Simulation summary

## MgC₂ (magnesium dicarbide) [#136], under biaxial strain of +1.6% in the (110) plane
MACE-MPA-0 (machine-learned potential) results
volume: 13.1 Å³/atom

## W₂AlRh [#25]
GGA-PBEsol results
volume: 14.8 Å³/atom

## Ta₂VRu₃Co₃Pt₃ [#2]
PET-OMat-S (machine-learned potential) results
volume: 13.9 Å³/atom

## Zr₂AgIn [#65]
HSE results
volume: 20.8 Å³/atom

## CdSbP [C2], +1.5% uniaxial strain along [100]
MACE-MPA-0 (machine-learned potential) results
volume: 28.0 Å³/atom

## Mg₂YSi₂ [#123], under biaxial strain of -1.6% in the (001) plane
mBEEF results
volume: 19.4 Å³/atom

## L12 Cu₃Ag
OFR2 results
volume: 12.7 Å³/atom

## Cs2AuBr [R3m]
WC results
volume: 45.9 Å³/atom

## GeSi2C3 [P3m1]
r²SCAN results
volume: 10.9 Å³/atom

## hexagonal rhodium monoboride
vdW-DF3-opt1 results
volume: 10.1 Å³/atom

## MgCd2Ir2Ag [I4mm]
r²SCAN results
volume: 16.7 Å³/atom

## MoCoRh₅Pb [#47]
DFT-LDA results
volume: 14.0 Å³/atom

## BeCd3Te4 [Cm]
DFT-LDA results
volume: 29.6 Å³/atom

## LiSr₂NSe [#123]
vdW-DF3-opt1 results
volume: 21.1 Å³/atom

## ZrIrGe [#189]
MACE-MPA-0 (machine-learned potential) results
volume: 16.9 Å³/atom

## Ca₂RhNiZn [#44]
HSE results
volume: 19.8 Å³/atom